When tetragonal Mg4RhCu (P4/nbm, #125) is calculated with revTPSS, the calculated bandgap energy is 0.00 eV.
When AgCu2Sc3Se6 (P31m) is calculated with DFT-r2SCAN, the ΔH_f is -1.26 eV atom⁻¹.